Compound & Symmetry & Case & Theory & Result \\
\hline
Mo2N & I41/amd & free-standing 0.48 nm diameter [110] nanowire, 9 atoms per repeat, as Mo6N3 & r2SCAN & fraction of bulk bonds broken in the ideal cut (bond cutoff 2.51 Å) 39 %; undercoordinated atom fraction (as cut, before relaxation) 89 % \\
PdSi & Pnma, No. 62 & freestanding 1.36-nm-diameter nanowire oriented along the [010] direction, modeled as a periodic Pd$_{17}$Si$_{17}$ cell of 34 atoms & r2SCAN & fraction of bulk bonds broken in the ideal cut (bond cutoff 2.93 Å) 20 %; undercoordinated atom fraction (as cut, before relaxation) 53 % \\